First-principles data

1. amorphous Si26Te74: r2SCAN with HSE06's shift (remark: a learned potential made the glass) optical constant n at 1550 nm 3.247
2. amorphous germanium-silicon-selenium (43 at.% Ge, 24 at.% Si and 33 at.% Se): r2SCAN with HSE06's shift (remark: a learned potential made the glass; this method missed its lab check) optical constant n at 1550 nm 3.565